DFT results

Calculations on Li3TiF6 (310) (space group C2/c, No. 15) (outermost layer Li, subsurface Li2F3, 3 F, Li and LiF2, from the bulk band edges) with r²SCAN+U yield a CBM depth below vacuum of 2.68 eV.

With HSE06, we obtain for Hf2Pd2InBi (101) (space group I-42d, No. 122) (outermost layer HfBi, subsurface Pd and HfIn, from the bulk band edges) a CBM depth below vacuum of 3.66 eV.

Calculations on ordered Cd0.875Zn0.125Te (110) (space group F-43m, No. 216) (outermost layer Cd3ZnTe4, subsurface Te, from the bulk band edges) with HSE06 yield a CBM depth below vacuum of 4.14 eV.

Calculations on the (112) surface of Ba4P2O (space group I4/mmm) (ending in half a plane of Ba over Ba, from the bulk band edges) with HSE06 yield a CBM depth below vacuum of 1.15 eV.

Calculations on alpha-NaFeO2-type SrHfN2 (10-14) (outermost layer N, subsurface SrHf, from the bulk band edges) with r2SCAN yield a CBM depth below vacuum of 2.29 eV.

Calculations on La3MnFeS7 (10-10) (space group P63, No. 173) (outermost layer half a plane of Mn, subsurface S, from the bulk band edges) with HSE06 yield a CBM depth below vacuum of 3.03 eV.

With HSE06, we obtain for CaLa2PtO6 (10-1) (space group P21/c, No. 14) (outermost layer O, subsurface O, O and La, from the bulk band edges) a CBM depth below vacuum of 1.46 eV.

Calculations on ordered Ba0.5Ca0.5CoF4 (110) (space group P-1, No. 2) (outermost layer 2 F, subsurface F, from the bulk band edges) with r²SCAN+U yield a CBM depth below vacuum of 2.34 eV.

Calculations on Cu2ZnGeTeS3 (20-1) (space group Cm, No. 8) (outermost layer Ge, subsurface 2 S, from the bulk band edges) with r2SCAN yield a CBM depth below vacuum of 4.87 eV.

With HSE06, we obtain for the (10-1) surface of CuSeO4 (space group P21/m) (ending in half a plane of Cu over O, from the bulk band edges) a CBM depth below vacuum of 5.07 eV.

Calculations on ZnS (11-20) (space group P3m1, No. 156) (outermost layer ZnS, subsurface ZnS, from the bulk band edges) with r2SCAN yield a CBM depth below vacuum of 3.58 eV. As measured, ZnS (cubic, F-43m) has an electron affinity of 3.9 eV (298 K).

Calculations on the (11-1) surface of AgZrO(AsO4) (space group C2/c, No. 15) (outermost layer O, subsurface Zr, from the bulk band edges) with HSE06 yield a CBM depth below vacuum of 3.66 eV.

Calculations on ordered Ba0.8Sr0.2SnO3 (001) (space group P4/mmm, No. 123) (outermost layer BaO, subsurface SnO2, BaO, SnO2 and SrO, from the bulk band edges) with HSE06 yield a CBM depth below vacuum of 2.09 eV.

Calculations on the (112) surface of Ni2W(CN)8 (space group I4/mcm) (ending in 2 C over 2 N, from the bulk band edges) with r2SCAN yield a CBM depth below vacuum of 4.45 eV.

Calculations on the (11-20) surface of Al7S10 (space group R32) (ending in 2 S over 2 Al, from the bulk band edges) with HSE06 yield a CBM depth below vacuum of 3.69 eV.

With r2SCAN, we obtain for ordered Ba0.25Sr0.75TiO3 (110) (space group I4mm, No. 107) (outermost layer half a plane of O, subsurface BaSrTi2O2, from the bulk band edges) a CBM depth below vacuum of 3.86 eV.

With r²SCAN+rVV10, we obtain for CaBi2F12 (010) (space group P-1, No. 2) (outermost layer 2 F, subsurface Bi, 4 F and Ca, from the bulk band edges) a CBM depth below vacuum of 8.03 eV.

Calculations on Tl2HfSe3 (10-1) (space group P21/m, No. 11) (outermost layer Tl, subsurface Se, from the bulk band edges) with HSE06 yield a CBM depth below vacuum of 3.48 eV.

Calculations on SrCu(SeO3)2 (201) (space group C2/c, No. 15) (outermost layer half a plane of Sr, subsurface SeO, from the bulk band edges) with r2SCAN yield a CBM depth below vacuum of 3.98 eV.

With HSE06, we obtain for CaMoF6 (01-12) (space group R-3, No. 148) (outermost layer F, subsurface 2 F, from the bulk band edges) a CBM depth below vacuum of 5.09 eV.

Calculations on KMnHP3O10 (110) (space group C2/c, No. 15) (outermost layer half a plane of MnH, subsurface K, from the bulk band edges) with r²SCAN+U yield a CBM depth below vacuum of 5.39 eV.

Calculations on cotunnite-type EuCl2 (001) (outermost layer Cl, subsurface Eu, Cl and Cl, from the bulk band edges) with HSE06 yield a CBM depth below vacuum of 1.30 eV.

Calculations on ordered CuGaSe1.5S0.5 (110) (space group C2, No. 5) (outermost layer Cu, subsurface Se, from the bulk band edges) with r2SCAN yield a CBM depth below vacuum of 4.32 eV.

With HSE06, we obtain for BaZrO3 (110) (space group I4/mcm, No. 140) (outermost layer BaO, subsurface ZrO2, from the bulk band edges) a CBM depth below vacuum of -0.05 eV.

Calculations on Ta2O5 (010) (space group C2/m, No. 12) (outermost layer Ta2O5, subsurface Ta2O5, from the bulk band edges) with r2SCAN yield a CBM depth below vacuum of 4.11 eV. Experiment gives Ta2O5 (phase not stated) an electron affinity of 3.3 eV.

With r2SCAN, we obtain for TaVO5 (10-1) (space group P21/c, No. 14) (outermost layer O, subsurface O, O, V, V, O and TaO3, from the bulk band edges) a CBM depth below vacuum of 6.55 eV.

With HSE06, we obtain for pseudobrookite Ga2TiO5 (100) (outermost layer Ga2TiO5, subsurface Ga2TiO5, from the bulk band edges) a CBM depth below vacuum of 3.04 eV.

Calculations on Ba2PdF6 (100) (space group Cmce, No. 64) (outermost layer half a plane of Pd, subsurface 2 F, from the bulk band edges) with r2SCAN yield a CBM depth below vacuum of 5.00 eV.

Calculations on La5O2NS4 (001) (space group C2/m, No. 12) (outermost layer half a plane of S, subsurface S and La, from the bulk band edges) with HSE06 yield a CBM depth below vacuum of 3.68 eV.

With r²SCAN+U, we obtain for weberite Na2NiCrF7 (010) (outermost layer Na (out of NaNiF), subsurface 2 F, from the bulk band edges) a CBM depth below vacuum of 1.23 eV.

With HSE06, we obtain for Zn4Ta2O9 (10-10) (space group P-3c1, No. 165) (outermost layer Zn2O2, subsurface O, from the bulk band edges) a CBM depth below vacuum of 2.55 eV.

Calculations on the (100) surface of PbTe2 (space group Pa-3) (ending in Te over Pb, from the bulk band edges) with HSE06 yield a CBM depth below vacuum of 3.63 eV.